Tb2SeS (R3m, No. 160) was studied in isotropic Eliashberg theory in r2SCAN, where its T_c (isotropic Migdal–Eliashberg) equals 0.0 K.